Computed values

Within DFT-PBEsol, Mn₃CrHf₂ (#166) (+2.4% equibiaxial strain in (101̄0)) is found to have a net spin moment of 0.30 μB per atom.
SnPbGePAs (#1) was studied in optB86b-vdW, where its D(E) averaged from about 0.2 eV below to about 0.2 eV above E_F equals 0.195 states/eV per atom.
In₂Pd (#140) was studied in DFT (LDA) (remark: doubtful: it includes the strain energy of another functional's geometry), where its enthalpy of formation equals -0.41 eV per atom.
Within DFT (LDA), Ga₂ZnCo₉ (#123) is found to have a theoretical band gap E_g of 0.00 eV.
Nb₂TaBa₄LiO₁₂ (#139) was studied in DFT-r2SCAN (remark: doubtful), where its hole effective mass (harmonic mean over directions) equals 1.658 m₀.
Within DFT-PBEsol, Pb4Sn3S7 (Imm2) (-1.5% uniaxial strain along [100]) is found to have a V/N of 24.7 Å³/atom.
Within DFT-PBEsol, ZnIrCrTi (#216) (uniaxial strain ∥ [001]: -1%) is found to have a V/N of 13.7 Å³/atom.
Within DFT-r2SCAN, SnO₂ (#61) is found to have an effective mass of electrons of 0.22 m₀. As measured, SnO2 (P42/mnm) has an electron mass of 0.3 m_e (density-of-states).
PdRhAs (#129) was studied in DFT (LDA), where its enthalpy of formation equals -0.42 eV per atom.
Within DFT-PBEsol, InPS₃Se (#1) is found to have a compression modulus of 21 GPa.
V₃Al₄C₆ (#166) was studied in DFT-PBEsol, where its theoretical band gap E_g equals 0.00 eV.
chalcopyrite SnCdAs₂ (uniaxial strain ∥ [100]: -1%) was studied in DFT-r2SCAN, where its lattice parameter c equals 12.08 Å, its crystal density equals 5.584 g cm⁻³, its average nearest-neighbor distance equals 2.632 Å, its shortest Cd–X distance (X in the first shell) equals 2.656 Å, its maximum first-shell bond length around cadmium equals 2.656 Å and its mean transverse strain ε_trans equals 0.376 %. Measurements on unstrained SnCdAs2 (I-42d) find a density of 5.66 g/cm³ (298 K, pycnometry). Measurements on unstrained SnCdAs2 (chalcopyrite, I-42d) find a = 6.089, c = 11.925 Å (298 K).
SnPd₅Mg (#123) was studied in LAK, where its V/N equals 18.2 Å³/atom.
Within r²SCAN+D3(BJ), Bi₂Se₃ (#164) is found to have an elastic stiffness coefficient c33 of 38.65 GPa, an elastic stiffness coefficient c44 of 9.92 GPa and a ν (Hill average) of 0.290.
Within DFT-PBEsol, ZrNbB₂ (#38) is found to have a V/N of 12.2 Å³/atom.
Within DFT-r2SCAN, SnPb₂CdS₄ (#12) (lattice parameters set to MgPb₂SnS₄ values) is found to have a θ_D from elastic constants of 236.0 K.